Computed values

Task: estimate the r²SCAN on HSE06 geometries result for Sr on Ga's site in beta-Ga2O3 in C2/m (charge 0, spin 1/2, on the Ga site with 6 O at a mean 2.00 Å, about C1 symmetry) (remark: a lower, rearranged state exists).
Answer: N↑ − N↓ summed over all Ga atoms -0.02 electrons, N↑ − N↓ summed over all O atoms 1.01 electrons and N↑ − N↓ summed over all Sr atoms 0.01 electrons